First-principles data

compound, symmetry, system, method, remark, energy of substitution [eV]
orthorhombic IrPt7, Cmmm, "silver at the iridium position, 1 in 4", PET-MAD-S 1.6 (machine-learned potential), -, -0.26
trigonal HfZrTiN3, P3m1, "phosphorus at the nitrogen position (next to 3 Ti and 3 Zr), 1 in 12", LAK, doubtful: it includes the strain energy of another functional's geometry, 2.96
half-Heusler HfNiSn, F-43m, "aluminum at the tin position, 1 in 8", r2SCAN meta-GGA, -, 0.77
orthorhombic InGaAsSb, Pmm2, "lead at the gallium position, 1 in 8", r2SCAN meta-GGA, -, 1.05
tetragonal LiFeP, P4/nmm, "chlorine at the phosphorus position, 1 in 8", GGA-PBEsol, -, 1.51
PdSeS, P21/c, "I substituting for Se, 1 in 8", GGA-PBE, doubtful: it includes the strain energy of another functional's geometry, 0.84
trigonal CrMo3C2N2, P-3m1, "oxygen at the nitrogen position, 1 in 8", LAK, doubtful: it includes the strain energy of another functional's geometry, -1.74
rhombohedral LiInO2, R-3m, "nitrogen at the oxygen position, 1 in 14", GGA-PBE, doubtful: it includes the strain energy of another functional's geometry, 4.80
orthorhombic SiC, Imm2, "aluminum at the silicon position, under -3% of biaxial strain in the (110) plane, 1 in 16", DFT-LDA, doubtful: it includes the strain energy of another functional's geometry, 1.96
tetragonal Ti2Pt2SiGe, P-4m2, "iridium at the platinum position, 1 in 8", r2SCAN meta-GGA, -, 0.63
tetragonal BaHfO2S, P4mm, "iron at the hafnium position, 1 in 8", GGA-PBE, doubtful: it includes the strain energy of another functional's geometry, 7.70
hexagonal CaPd5, P6/mmm, "strontium at the calcium position, 1 in 6", PET-OMAD-S (machine-learned potential), -, 0.02